First-principles data

[r2SCAN+rVV10] amorphous SiOCN with 11 at.% H (Si₄₀O₄₀N₁₈C₁₀H₁₄ model), reaction Si-O + CH3OH → Si-OCH3 + H-O of one molecule with one Si-O bond, at one 1.64 Å bond picked as typical, with the attacked Si bonded to 2 O and 2 C, and the leaving O to 2 Si at an angle of 120° to the bond, in the product (remark: the glass is a bond-switching model; other bonds change too; the attacked bond doesn't fully break): Bader charge on the attacked Si atom = 2.99 e, atoms-in-molecules (AIM) net charge of the leaving oxygen = -1.54 e, Bader charge of the oxygen from the molecule = -1.44 e, Bader charge q(H) of the transferred atom = 0.66 e
[r2SCAN+rVV10] non-crystalline Si₄O₅N₂, reaction Si-N + HCl → Si-Cl + H-N of one molecule with one Si-N bond, at one 1.73 Å bond picked as typical, with the attacked Si bonded to 2 O and 2 N, and the leaving N to 3 Si at angles of 107° and 129° to the bond, with the molecule beside it, before it reacts (remark: a learned potential made the glass): Bader charge on the attacked Si atom = 3.18 e, atoms-in-molecules (AIM) net charge of the leaving nitrogen = -2.31 e, Bader charge of the chlorine from the molecule = -0.37 e, Bader charge q(H) of the transferred atom = 0.36 e
[r2SCAN+rVV10] amorphous Si₄₀O₇₀ (SiOₓ, x = 1.75), reaction Si-Si + NH3 → Si-NH2 + H-Si of one molecule with one Si-Si bond, at one 2.37 Å bond picked for a low transition state, with the attacked Si bonded to 2 O and 2 Si, and the leaving Si to 3 O and 1 Si at angles of 103°, 112° and 117° to the bond, at the transition state (remark: the glass is a bond-switching model; other bonds change too): Bader charge on the attacked Si atom = 2.58 e, atoms-in-molecules (AIM) net charge of the leaving silicon = 2.86 e, Bader charge of the nitrogen from the molecule = -1.46 e, Bader charge q(H) of the transferred atom = -0.51 e
[r2SCAN+rVV10] amorphous hydrogenated silicon-rich nitride (SiN:H) with 13 atomic percent hydrogen (simulation cell Si₅₂N₅₆H₁₆), reaction Si-H + HCl → Si-Cl + H2 of one molecule with one Si-H bond, at one 1.48 Å bond picked as typical, with the attacked Si bonded to 1 H and 3 N, and the leaving H to 1 Si, before the molecule comes (remark: the glass is a bond-switching model): Bader charge on the attacked Si atom = 3.01 e, atoms-in-molecules (AIM) net charge of the leaving hydrogen = -0.68 e